Computed values

* BiF3 (space group P-3c1): r2SCAN formation energy -2.60 eV per atom [experiment: BiF3 (phase not stated): formation enthalpy -211 kcal/mol (298 K)]
* orthorhombic Ag$_2$GeSeS$_2$(110) surface (space group Cmc2$_1$, No. 36), GeSeS-terminated, with Ag beneath, from the bulk band edges: HSE06 electron affinity 4.74 eV
* ZrFeP (space group Pnma), (001) surface, ending in Fe over P: r2SCAN tensile surface stress averaged over directions 0.9 N/m
* tetragonal LiAg$_2$PS$_4$ (space group I-42m, No. 121), F at the S position, in the growth regime where the defect forms most readily: r²SCAN with HSE06 band edges formation energy with Fermi level at valence band top (charge +1) 0.68 eV, formation energy with Fermi level at valence band top (charge 0) 2.23 eV, formation energy with Fermi level at valence band top (charge -1) 3.20 eV
* MgZnSe2 (space group P-4m2), Li on Mg's site: r²SCAN+rVV10 with HSE06 band edges zero phonon line (electron capture at charge 0) 2.33 eV, relaxation energy (electron capture at charge 0) 0.47 eV, mean phonon energy (electron capture at charge 0) 28 meV, lower bound on the Huang Rhys factor (electron capture at charge 0) 16.6, classical barrier to nonradiative capture (electron capture at charge 0) 1.87 eV, emission peak if radiative (electron capture at charge 0) 1.87 eV
* hexagonal MgNi$_3$B$_2$ (space group P6$_4$22, No. 181), dilute limit of Cu doping: r2SCAN (remark: it replaces Ni) heat of solution at saturation 0.07 eV, change of volume 1.5 Å³ per solute atom
* orthorhombic Mg$_2$ZnSeS$_2$ (space group Cmc2$_1$, No. 36), S vacancy: r²SCAN with HSE06 band edges emission width at 300 K (hole capture at charge +1) 0.60 eV
* C15 HoIr$_2$(100) surface, terminated by half a layer of Ir, with Ho beneath: r2SCAN surface energy 2.22 J/m²